Calculated properties

Calculations on BiSbO₃ (P2₁/m, No. 11) with r2SCAN+rVV10 yield a density ρ of 7.35 g/cm³, an energy relative to competing phases of 85 meV per atom and an atomisation energy per atom of 4.13 eV atom⁻¹.
With GW (G₀W₀@r2SCAN), we obtain for ScZr₂O₅Br (Pmn2₁, No. 31) a calculated E_g of 4.91 eV.
Calculations on Fe₄ZnB₄ (Immm, No. 71) with DFT-PBEsol yield an average linear CTE at 300 K from full quasi-harmonic PBEsol calculations of 8.8 ×10⁻⁶ K⁻¹ and a PBEsol share of the thermal expansion from γ > 0 modes offset by γ < 0 modes at 300 K of 0.0 %.
Calculations on Ge₅Te₄Br₂ (Cm, No. 8) with optB86b-vdW yield a cell volume per atom of 28.9 Å³/atom.
Calculations on Zr₅CuPb₃ (P6₃/mcm, No. 193) with DFT-r2SCAN yield a ΔH_f of -0.39 eV atom⁻¹.
With DFT-r2SCAN, we obtain for Y2Co3Si5 (C2/c) (remark: the magnetic order is undecided) a highest magnetic moment on any atom of 0.64 Bohr magnetons, a volume magnetization μ_0M of 0.00 T, a magnitude of the spin polarization at the Fermi level of 0.0 % and a ferromagnetic stabilization energy relative to the lowest competing magnetic order of -3 meV per magnetic atom.
Calculations on NaHf₃P₄ (R3̄m, No. 166) with DFT-r2SCAN yield a ΔH_f of -1.19 eV atom⁻¹.
With DFT-PBEsol, we obtain for lead metavanadate (P3̄, No. 147) (temperature: 300) a phonon thermal conductivity κ_ph in the best heat-conducting direction at 300 K (Boltzmann transport, PBEsol functional) of 3.47 W m-1 K-1, a smallest eigenvalue of κ_lat (PBEsol, phonon BTE, T = 300 K) of 1.98 W m-1 K-1, a ratio of κ_ph in the most conductive direction to that in the least conductive (300 K, Boltzmann equation, PBEsol) of 1.75, an orientation-averaged κ_ph at 300 K with all elements monoisotopic, from PBEsol Boltzmann transport of 2.97 W m-1 K-1, an average phonon linewidth-to-frequency ratio at 300 K from the Boltzmann transport equation with PBEsol of 4.0 % and a MFP above which phonons contribute half of κ_L at 300 K from the Boltzmann transport equation with PBEsol of 7.3 nm.
With DFT-r2SCAN, we obtain for Sr2TiNbO6 (I4/m) a density ρ of 5.47 g/cm³, an energy relative to competing phases of -5 meV per atom, an atomisation energy per atom of 6.47 eV atom⁻¹ and a DOS at the Fermi level of 0.22 per eV per atom.
With DFT-PBEsol, we obtain for La₉Sn₃C₂ (P3̄m1, No. 164) (remark: the magnetic order is undecided) a magnetic moment of 0.08 Bohr magnetons per atom.
With DFT-r2SCAN, we obtain for Ni₁₁P₅ (R3, No. 146) a magnetic moment of 0.00 Bohr magnetons per atom.
Calculations on dhcp iron monohydride (double counting: fixed, kelvin: 600) with PBEsol+DMFT at 600 K with a fixed double counting, paramagnetic yield a band gap of the paramagnetic state from DMFT of 0.0 eV, a mass renormalisation factor within DMFT of 3.2, a Sommerfeld parameter γ per f.u. in dynamical mean-field theory (DMFT) of 21.4 mJ/(mol K²), a largest dynamically screened local magnetic moment along a single axis in the paramagnetic phase (DMFT) of 1.5 Bohr magnetons and a largest instantaneous local magnetic moment along one axis from DMFT of 2.21 Bohr magnetons.
Calculations on LiMg₂Ga (Fm3̄m, No. 225) with r2SCAN, from the optical spectrum yield a conduction-electron plasma energy of 3.79 eV.
With DFT-r2SCAN, we obtain for BaInSn₃ (I4mm, No. 107) a density ρ of 6.31 g/cm³, an energy relative to competing phases of 44 meV per atom, an atomisation energy per atom of 3.24 eV atom⁻¹ and a DOS at the Fermi level of 0.36 per eV per atom.
With DFT-r2SCAN, we obtain for Li₂Mg₃As₃ (I4̄m2, No. 119) a resistivity ρ at 300 K of 94.2 μΩ-cm.
With DFT-HSE06, we obtain for Rb₂RhCl₄F (P4/mmm, No. 123) a calculated direct gap E_g^dir of 2.32 eV.